We ran SCAN+rVV10 on Lu₄S₅O₃ [Cm] and found that its hole mass (harmonic mean over directions) is 1.095 m_e.

When Y₂Pt₆Si(0001) [R3̄m] (film thickness 11.5 Å) is calculated with GGA-PBEsol, the density of states within about 0.2 eV of the Fermi level is 0.393 states/eV per atom.

When Sc2CF2 [R-3m] is calculated with rev-vdW-DF2, the calculated smallest direct gap is 1.373 eV.

We ran HSE on the (010) surface of Pb4SnS4Se [Imm2] (11.8 Å film) and found that its ionization potential is 4.64 eV.

When HfMoO₄(110) [I4₁/amd] (film thickness 7.0 Å) is calculated with HSE (remark: doubtful: two programs disagree under PBEsol), the largest spin moment on one atom is 1.355 μB.

We ran HSE12 on an isolated sheet of InGaSe₃ [P2₁/m] (4-layer) and found that its electron affinity is 4.67 eV.

When a neutral native Se interstitial (Seᵢ) in Nb₃MoS₇Se [R3m] (36 atoms per supercell, pure elements as reference) is calculated with LDA (remark: doubtful: it includes the strain energy of another functional's geometry), the formation energy is 1.27 eV.

We ran GGA-PBEsol on BaCrS₃ [P6₃/mmc] and found that its lowest optical phonon at the zone centre (negative if imaginary) is -48.89 cm⁻¹.